{"compound": "ringwoodite (Mg2SiO4)", "system": "[110] axis strained uniaxially by -2.4%", "method": "PBEsol+D3(BJ)", "conduction-band effective mass [m₀]": 0.39}
{"compound": "CdZnS2", "space_group": "P3m1", "system": "+3% biaxial strain in the (10-10) plane", "method": "GGA-PBEsol", "lattice parameter c [angstrom]": 20.18, "mass per unit volume [g/cm3]": 4.448, "avg. NN distance rNN [angstrom]": 2.408, "d_min(Cd–first shell) [angstrom]": 2.509, "longest Cd bond length in the first coordination shell [angstrom]": 2.556, "out-of-plane strain normal to (10-10) [%]": -2.914}
{"compound": "Mo3TaN4", "space_group": "P2/m", "system": "[001] axis strained uniaxially by +2.25%", "method": "PET-OMAD-S (machine-learned potential)", "cell volume per atom [Å^3/atom]": 10.1}
{"compound": "ScN", "space_group": "P63/mmc", "system": "under biaxial strain of -0.75% in the (0001) plane", "method": "PET-OMat-S (machine-learned potential)", "E_strain [meV/atom]": 1.575, "mean in-plane stress σ∥ (positive = tensile) [GPa]": -2.510}
{"compound": "NbW2MoS8", "space_group": "Pmm2", "system": "-2% biaxial strain in the (010) plane", "method": "GGA-PBE", "remark": "doubtful", "electronic DOS in a window of about ±0.4 eV centered on the Fermi energy [states/eV per atom]": 0.237}
{"compound": "CuMgSe2", "space_group": "R3m", "method": "GGA-PBEsol", "cell volume per atom [Å^3/atom]": 22.8}
{"compound": "Pb2SSe", "space_group": "R-3m", "system": "+1.5% biaxial strain in the (0001) plane, other dimensions held", "method": "GGA-PBE", "remark": "without LO-TO splitting", "highest-frequency Γ mode without LO–TO splitting [cm⁻¹]": 175}
{"compound": "SnSi7", "space_group": "R3", "method": "PET-OMAD-S (machine-learned potential)", "cell volume per atom [Å^3/atom]": 19.1}